Simulation summary

1. ordered Zr0.75Ti0.25N (space group R-3m): r²SCAN mean on site force constant (Zr) 229 N/m, mean on site force constant (Ti) 134 N/m, mean on site force constant (N) 195 N/m